## clean Ru(0001) surface, reaction [C12H28NSi]* + Ru(EtCp)2 → EtCp* + [C12H28NSi]Ru(EtCp)* (Ru(EtCp)2 = bis(ethylcyclopentadienyl)ruthenium) at a full inhibitor layer of (dimethylamino)dimethyl(octyl)silane (bound by SiMe2(nOct)(NMe2) → SiC12H28N* + ½ H2; 1.9 per nm²), 1.57 nm² surface unit cell
optB88-vdW//r²SCAN+rVV10 results
remark: not checked against measurements; from a constrained structure, not a true saddle
ΔE‡ relative to the separated reactants: 3.24 eV
transition-state energy relative to the adsorbed state: 4.60 eV

## clean Cu(111) surface, reaction [C4H9S]* + Ru(acac)2(CO)2 → acac* + [C4H9S]Ru(acac)(CO)2 (Ru(acac)2(CO)2 = bis(acetylacetonato)dicarbonylruthenium) at a full inhibitor layer of butanethiol (bound by BuSH → C4H9S* + ½ H2; 6.1 per nm²), 1.48 nm² surface unit cell
rev-vdW-DF2//r²SCAN+rVV10 results
remark: not checked against measurements; a structure isn't fully relaxed; a surface atom is drawn up, over an unknown barrier; an inhibitor lifts off the surface, over an unknown barrier; from a constrained structure, not a true saddle
ΔE‡ relative to the separated reactants: 3.73 eV
transition-state energy relative to the adsorbed state: 4.09 eV

## amorphous Si3N4 with surface densities of 4.3 NH2 and 4.3 NH per nm², reaction Ru(tmm)(CO)3 → Ru(tmm)(CO)2* + CO (Ru(tmm)(CO)3 = tricarbonyl(trimethylenemethane)ruthenium) at a full inhibitor layer of pinacolborane (bound by HBpin + H* → BC6H12O2* + H2; 1.7 per nm²), 1.16 nm² surface unit cell
rev-vdW-DF2//r²SCAN+rVV10 results
remark: not checked against measurements; from a constrained structure, not a true saddle; its edge-sharing tetrahedra may be unusually reactive; one patch of a glass that a learned potential made; the constraint may raise the top; the slab has a lower form
ΔE‡ relative to the separated reactants: 2.68 eV
transition-state energy relative to the adsorbed state: 3.15 eV
shift of the transition-state energy by the inhibitor, inhibited less uninhibited surface, each at its best site: 1.69 eV

## bare TiN(100), reaction Mo(CO)6 → Mo(CO)5* + CO* at a full inhibitor layer of benzenethiol (bound by PhSH → C6H5S* + ½ H2; 2.8 per nm²), less one molecule per cell,, 1.78 nm² cell
r²SCAN+rVV10 results
remark: not checked against measurements; the inhibitors move aside, over an unknown barrier
ΔE‡ relative to the separated reactants: -0.03 eV
shift of the transition-state energy by the inhibitor, inhibited less uninhibited surface, each at its best site: 1.06 eV
reaction energy from the separated reactants to the adsorbed products: -0.98 eV

## a-Al2O3 with 7.2 F/nm², reaction [C5H15NSi]* + HfCl4 → [C5H15NSi]·HfCl4 at a full inhibitor layer of (dimethylamino)trimethylsilane (bound by SiMe3(NMe2) → SiMe3(NMe2)*; 0.9 per nm²), 1.11 nm² surface unit cell
optB88-vdW//r²SCAN+rVV10 results
remark: not checked against measurements; one patch of a glass that a learned potential made; the slab has a lower form
ΔE‡ relative to the separated reactants: 1.10 eV
transition-state energy relative to the adsorbed state: 2.51 eV
reaction energy from the separated reactants to the adsorbed products: 0.25 eV
reaction energy from the separated reactants to the separated products: 1.28 eV

## hydroxylated m-ZrO2(-111) slab carrying 4.5 bridging OH per nm², reaction [C5H7O2]* + Zr(NMe2)4 → NMe2* + [C5H7O2]Zr(NMe2)3* (Zr(NMe2)4 = tetrakis(dimethylamido)zirconium) at a full inhibitor layer of acetylacetone (enol) (bound by Hacac + OH* → C5H7O2* + H2O; 3.0 per nm²), 1.33 nm² surface unit cell
r²SCAN+rVV10 results
remark: not checked against measurements; a higher saddle may lie on the way; an unconfirmed saddle
ΔE‡ relative to the separated reactants: 1.77 eV
transition-state energy relative to the adsorbed state: 2.44 eV

## clean W(110) surface, reaction Ta(NtBu)(NMe2)3 → Ta(NtBu)(NMe2)2* + NMe2* (Ta(NtBu)(NMe2)3 = (tert-butylimido)tris(dimethylamido)tantalum) at a full inhibitor layer of aniline (bound by aniline → C6H6N* + ½ H2; 2.7 per nm²), 1.48 nm² surface unit cell
optB88-vdW//r²SCAN+rVV10 results
remark: not checked against measurements; the inhibitors move aside, over an unknown barrier
ΔE‡ relative to the separated reactants: 0.57 eV
transition-state energy relative to the adsorbed state: 1.75 eV
shift of the transition-state energy by the inhibitor, inhibited less uninhibited surface, each at its best site: 4.28 eV
reaction energy from the separated reactants to the adsorbed products: -0.36 eV

## model Ru native oxide: disordered RuO2 overlayer on Ru(0001), 3.8 OH per nm², reaction O-H* + Hf(NEtMe)4 → O-Hf(NEtMe)3* + HNEtMe (Hf(NEtMe)4 = tetrakis(ethylmethylamido)hafnium), 1.57 nm² surface unit cell
optB88-vdW//r²SCAN+rVV10 results
remark: r2SCAN+rVV10 missed its lab check on barriers; a lower path may exist; a structure isn't fully relaxed; its electronic state is in doubt; one patch of a glass that a learned potential made
ΔE‡ relative to the separated reactants: -2.62 eV